DFT results

crystal, system, functional, remark, result
the gas-phase ligand exchange Al(N(CH3)2)3 + BH3 → AlH(N(CH3)2)2 + BH2N(CH3)2, -, PBE0-D3(BJ)//ωB97X-D3(BJ), not checked against measurements, reaction enthalpy at 298 K -97.4 kJ/mol
gas-phase protolysis Cu(iPr-amd) + HCl → CuCl + HiPr-amd, "HiPr-amd: N,N'-diisopropylacetamidine, iPr-amd: N,N'-diisopropylacetamidinate", ωB97M-V//ωB97X-D3(BJ), this method missed its lab check on transition metals' reaction enthalpies, reaction enthalpy at 298 K -71.7 kJ/mol; Gibbs energy of reaction at 100 °C and 1 bar -77.9 kJ/mol; Gibbs energy of reaction at 200 °C and 1 bar -79.7 kJ/mol; Gibbs energy of reaction at 300 °C and 1 bar -81.5 kJ/mol; Gibbs energy of reaction at 400 °C and 1 bar -83.2 kJ/mol
gas-phase reaction AlH(CH3)Br → Al(CH3)Br + H, -, ωB97M-V//PBE0-D3(BJ), not checked against measurements, reaction enthalpy at 298 K 354.7 kJ/mol
gas-phase reaction AlH2(Me-amd) → AlH2(CH3) + CH3NCNCH3, "Me-amd: N,N'-dimethylacetamidinate", ωB97M(2)//PBE0-D3(BJ), not checked against measurements, reaction enthalpy at 298 K 271.5 kJ/mol